Calculated properties

Compound, Symmetry, System, Theory, Remark, Result, measured
orthorhombic Cr2Zn2CoNi, "Amm2, No. 38", -, PBEsol, -, volume per atom 11.5 A^3/atom, -
CsCl-type CoSi, Pm-3m, -, WC, -, average DOS within approximately ±0.2 eV of the Fermi level 0.897 states/eV per atom; ⟨v_F⟩ 2.472 10⁵ m/s; spin polarization ratio near the Fermi energy -56.71 %; maximum spin magnetic moment on a single atom 0.497 Bohr magnetons, -
Nb2MoAu2, I4/mmm, -, r²SCAN, -, mass per unit volume 13.09 g/cm^3; mean nearest-neighbour distance 2.809 Å; cell length a 3.345 Å; lattice constant c 15.32 Å; ⟨d⟩ from the Mo site to its 14 NNs 2.990 Å, -
cubic ZnAg, "Fd-3m, No. 227", -, LDA, -, average DOS within approximately ±0.2 eV of the Fermi level 0.279 states/eV per atom, -
trirutile Ta2VO6, -, (001) plane strained biaxially by +1%, PBEsol, not the ground state, maximum spin magnetic moment on a single atom 2.162 Bohr magnetons; energy relative to the unstrained structure 2.343 meV/atom; mean in-plane stress (negative in compression) 3.594 GPa, -
thortveitite-type copper diarsenate, -, uniaxial strain ∥ [001]: +1.6%, r²SCAN, -, cell length a 7.167 Å; cell length b 8.221 Å; lattice constant c 4.986 Å; mass per unit volume 4.729 g/cm^3; mean nearest-neighbour distance 1.729 Å; distance from copper to the closest atom in its first coordination shell 1.916 Å, unstrained Cu2As2O7 (monoclinic): density 4.67 g/cm³
rhombohedral CoRhCl6, "R-3, No. 148", pressure: 12 GPa, PBEsol, -, maximum spin magnetic moment on a single atom 0.000 Bohr magnetons, -
monoclinic Y4SnSbS2, "P2/m, No. 10", (010) plane strained biaxially by -2.4%, r²SCAN, -, computed E_gap 0.00 eV, -
Pb5Se6, C2/m, -, r²SCAN, -, computed E_gap 0.00 eV, -
tetragonal Mo5Pt4Mn, "P4/mmm, No. 123", -, BEEF-vdW, doubtful, average DOS within approximately ±0.2 eV of the Fermi level 0.872 states/eV per atom, -
RbAlSbH, P63mc, -, PBEsol, -, Debye temperature from elastic constants 244.7 K, -
Ti5Co4Pt, P4/mmm, -, r²SCAN, doubtful: it includes the strain energy of another functional's geometry, E_f -0.49 eV per atom, -
U2Zr, P6/mmm, -, PBEsol, -, E_f 0.12 eV per atom, -
monoclinic Cu4AlInS6, "Cm, No. 8", uniaxial strain ∥ [001]: +2%, r2SCAN+SOC, -, average DOS within approximately ±0.4 eV of the Fermi level 0.530 states/eV per atom, -
tetragonal PdNiSn4, "P4/mmm, No. 123", uniaxial strain ∥ [001]: +1.5%, r²SCAN, -, volume per atom 21.6 A^3/atom, -
tetragonal Pb2NiO3F, "P4/nmm, No. 129", -, optB86b-vdW, doubtful: it includes the strain energy of another functional's geometry, E_f -1.40 eV per atom, -